Simulation summary

Calculations on the reaction CH3* → CH2* + H* (decomposition of an adsorbed fragment; the group's H moves to a surface C atom that is bonded to its site) at two bonded surface atoms (Si-CH3 and bare C) on otherwise H-covered 4H-SiC(11-20) (1.07 nm² surface cell) with HSE06-D3(BJ)//r2SCAN+rVV10 (remark: r2SCAN+rVV10 missed its lab check on barriers) yield a forward reaction barrier, Ea,fwd of 1.92 eV and an Ea,rev of 1.91 eV.
With PBEsol, we obtain for the band of the O-H stretch of hydrogen-bonded OH bonded to three Zn (4 modes per cell) on hydroxylated WZ ZnO(10-10) (per nm²: 3.0 terminal OH, 3.0 μ-OH, 3.0 H2O) (cell area 1.3 nm²) (remark: not checked against measurements; rough, from few k-points) a sum of the two in-plane components of the infrared intensity per cell of 5900 km/mol.
Calculations on the Mg_{Al}-H_{i} complex in α-aluminium oxide in R-3c, #167 (charge 0, C1 symmetry, local vibrational mode: the highest of 3, mainly a stretch of O-H) with r2SCAN (remark: rough, as the stretch pulls hard on its neighbours) yield a Δω_harm (H→D at the defect) of -836.2 cm⁻¹, a ν(H)/ν(D) (harmonic, H → D at the defect) of 1.371 and a change in harmonic vibrational frequency on ¹⁸O labelling of one ¹⁶O lying 1.00 Å from the H of the defect of -10.4 cm⁻¹.
Calculations on cyclic C(O)CH2CHCHCHCHCH2CH adsorbed on the Cu(111) surface with rev-vdW-DF2 (remark: this method missed its lab check) yield a ΔE_form with H2O, CH4 and H2 gases as the energy reference of 9.09 eV.
Calculations on H_{i} in zinc-blende indium monophosphide in F-43m, #216 (charge -1, atom: In with 1 H at 2.06 Å and 4 P at 2.56 to 2.74 Å, 2.1 Å from the defect) with r2SCAN ΔSCF (remark: such values missed their lab check, which had only other elements; one k-point can split like atoms by about 0.3 eV) yield an In 3d binding energy shift with respect to the pristine bulk of -0.60 eV, an In 3d initial-state CLS vs. defect-free bulk of -0.60 eV and a final-state relaxation contribution to the In 3d BE shift from the perfect-lattice value of 0.00 eV.
With CCSD(T)//ωB97X-D3(BJ), we obtain for dissociative electron attachment to gas-phase AsI yielding I⁻ and As (remark: not checked against measurements) a 0 K thermochemical threshold energy of -1.03 eV.
Calculations on monoclinic (P21/c) HfO2 with Y on 12.5% of the cation sites, Si on 6.25% of the cation sites and compensating vacancies on 3.12% of the O sites (stress-free, one quasi-random Hf26Y4Si2O62 cell) with r2SCAN (remark: not checked against measurements) yield an average ion-clamped dielectric constant ε∞ of 4.30.
With HISS, we obtain for nitrogen substituting for oxygen in amorphous indium zinc oxide with In:Zn = 1:1 (for EF at the conduction band minimum and ½N2 and ½O2 reservoirs, at the oxygen site formerly bound to zinc at 1.86 and 1.88 Å and indium at 2.07 Å) (remark: a learned potential made the glass; not checked against measurements, and a related check on crystals missed; a single hole may be bound too weakly; one site in one model) a ΔEf (charge 0) of 4.40 eV.